Simulation summary

Si/Ti-terminated Ti<sub>5</sub>Si<sub>3</sub>(0001) with adsorbed SiIOCH(CH<sub>3</sub>)<sub>2</sub> | rev-vdW-DF2 (remark: the program warned about an electronic state) | net charge of the adsorbed species by Bader analysis: -0.91 e | work function change upon adsorption at one adsorbate per 1.44 nm²: -0.28 eV | harmonic ν<sub>max</sub> of the adsorbate: 3021 cm-1
Ti(OiPr)4 adsorbed on bare Ti(0001), coverage 0.64 per nm², intact | r2SCAN+rVV10 (remark: partly dissociated, with a bond stretched by over 18%; the slab's magnetism is unchecked; the slab's magnetism is probably much exaggerated; at best metastable, as a reacted form is lower in r2SCAN+rVV10; some Bader basins are ill defined) | net charge of the adsorbed species by Bader partitioning: -2.06 e
Cl-precovered (10.3 atoms/nm²), Si-terminated C54-TiSi<sub>2</sub>(111) with adsorbed SiH<sub>3</sub>N(CH<sub>3</sub>)<sub>2</sub>, 1.36 nm² cell | rev-vdW-DF2 (remark: the surface itself rearranges; the layer rearranges into a lower form than its reference; it may split as it lands; the layer has a lower arrangement that the search missed; may include a further rebuilding of the surface) | net charge of the adsorbed species by Bader analysis: 0.15 e | Δφ on adsorption: -0.59 eV | harmonic ν<sub>max</sub> of the adsorbate: 3023 cm-1
octafluorocyclobutane adsorbed on hydroxylated monoclinic HfO2(001), with 7.6 bridging OH per nm², coverage 0.95 per nm², intact | r2SCAN+rVV10 | net charge of the adsorbed species by Bader partitioning: -0.03 e | adsorption-induced vacuum level shift: -0.12 eV
CH<sub>3</sub>O adsorbed on the (10-15) surface of ruthenium precovered with 0.6 p-cymene per nm², 1.69 nm² cell, cymene: p-cymene | rev-vdW-DF2 (remark: the search may have missed a lower arrangement of the layer) | net charge of the adsorbed species by Bader analysis: -0.51 e | Δφ on adsorption: -0.03 eV | harmonic ν<sub>max</sub> of the adsorbate: 2964 cm-1
CoCp(CO)2 adsorbed on Si-terminated CoSi2(111) precovered with 6.1 Co per nm², 1.49 nm² cell | rev-vdW-DF2 (remark: an adsorbed state may be short-lived; it may split as it lands) | net charge of the adsorbed species by Bader analysis: -0.40 e | Δφ on adsorption: 0.02 eV | harmonic ν<sub>max</sub> of the adsorbate: 3140 cm-1
SF<sub>4</sub> on clean monoclinic ZrO<sub>2</sub>(-111), coverage 0.75 per nm², intact | r2SCAN+rVV10 (remark: at best metastable, as a reacted form is lower in r2SCAN+rVV10) | net charge of the adsorbed species by Bader partitioning: -0.14 e | adsorption-induced vacuum level shift: 0.00 eV
WO<sub>2</sub> on Si-terminated tetragonal WSi<sub>2</sub>(112) with 16.9 preadsorbed Si atoms/nm², 1.24 nm² cell | rev-vdW-DF2 (remark: the surface itself rearranges; an adsorbed state may be short-lived; the layer has a lower arrangement that the search missed) | net charge of the adsorbed species by Bader analysis: -2.31 e | Δφ on adsorption: 0.26 eV | harmonic ν<sub>max</sub> of the adsorbate: 713 cm-1
H<sub>2</sub> on Al-terminated theta-phase CuAl<sub>2</sub>(001) with a preadsorbed hydrogen density of 21.9 × 10¹⁴ atoms/cm², 1.46 nm² cell | rev-vdW-DF2 (remark: a stray imaginary mode, so a lower structure may lie near) | net charge of the adsorbed species by Bader analysis: 0.00 e | Δφ on adsorption: 0.00 eV | harmonic ν<sub>max</sub> of the adsorbate: 4289 cm-1
cyclo[CCH2CH2CHCHCH2CH2CH] adsorbed on Rh(211) precovered with 15.0 O per nm², 1.07 nm² cell | rev-vdW-DF2 (remark: the surface itself rearranges; the search may have missed a lower arrangement of the layer) | net charge of the adsorbed species by Bader analysis: 0.27 e | Δφ on adsorption: -1.21 eV | harmonic ν<sub>max</sub> of the adsorbate: 3064 cm-1
B<sub>2</sub>H<sub>6</sub>/GaN(0001) with NH<sub>2</sub> and NH<sub>3</sub> on the top-layer Ga atoms in a 3:1 ratio, coverage 0.95 per nm², intact | r2SCAN+rVV10 (remark: the slab has an unscreened polarization field) | net charge of the adsorbed species by Bader partitioning: -0.02 e | adsorption-induced vacuum level shift: 0.07 eV
Mo(CO)6 on an initially clean (10-10) surface of AlN, coverage 1.08 per nm², intact | r2SCAN+rVV10 (remark: a bond of the surface opens) | net charge of the adsorbed species by Bader partitioning: -1.30 e | adsorption-induced vacuum level shift: 1.13 eV